{"formula": "Ba3BPO3", "sg": "No. 194", "case": "germanium substituting for phosphorus (GeP), substituted fraction x = 1/6", "xc": "r2SCAN+D3(BJ)-ATM", "calculated largest Eg near the Fermi energy [eV]": 1.306, "calculated energy gap between occupied and unoccupied states [eV]": 0.000}
{"formula": "Ti5NbN6 (100)", "sg": "No. 12", "case": "9.0 Å slab", "xc": "DFT-PBEsol", "average nearest-neighbor distance ⟨dNN⟩ [angstrom]": 2.046, "slab thickness between the outermost nuclei [angstrom]": 7.577, "smallest interatomic separation [angstrom]": 1.981}
{"formula": "Ba2HfZrO6", "sg": "No. 123", "case": "scandium substituting for hafnium (ScHf), substituted fraction x = 1/4", "xc": "r2SCAN+rVV10", "remark": "doubtful: the moment doesn't fit the electron count, so bands are partly filled on this k-mesh", "net magnetic moment of the simulation cell (spin only) [μ_B]": 0.594, "largest local spin magnetic moment μ_spin [μ_B]": 0.057}
{"formula": "HfZrO4 (hafnium zirconate)", "sg": "No. 88", "xc": "DFT-PBEsol", "formation enthalpy [eV atom⁻¹]": -3.57}